S-for-Si substitution at the (114)[1-10] symmetric tilt grain boundary in WSi$_{2}$ with the C11b structure, one impurity atom per 0.82 nm² / RPBE (remark: not checked against measurements) / Rice-Wang change in the work of separation per solute atom (negative if embrittling) (solute at its most stable site on either fracture surface): -1.71 eV